{"formula": "tetragonal tungsten(VI) oxytetrafluoride", "sg": "I4", "xc": "DFT-r2SCAN", "r2SCAN gap without the coupling [eV]": 5.00}